Computed values

SnGeSi4 [P3m1, No. 156], +1.5% [1-100] uniaxial strain; LDA (remark: without LO-TO splitting); highest optical phonon frequency at Γ 477 cm-1
PbZrN2 [P3m1, No. 156]; GW (G0W0@PBE); calculated smallest direct gap 1.574 eV
Pb2BiNbO6 [Pmm2, No. 25]; LDA; CBM effective mass 0.50 mₑ
Cd2SSe [P3m1, No. 156]; Stillinger-Weber (force field); compression modulus 57 GPa
Ti3Al5 [P4/mmm, No. 123]; revTPSS; volume per atom 16 Å3/atom
SnGeSi2O8 [Cmm2, No. 35], +1.2% [100] uniaxial strain; RPBE+D3; calculated bandgap energy 2.5 eV
AlB5N6 [P-62m, No. 189], +1.5% [1-100] uniaxial strain; r2SCAN+D3(BJ) (remark: doubtful); CBM effective mass 0.75 mₑ
GeSnO3 [Amm2, No. 38]; r2SCAN (remark: doubtful: it includes the strain energy of another functional's geometry); E_f -1.4 eV atom⁻¹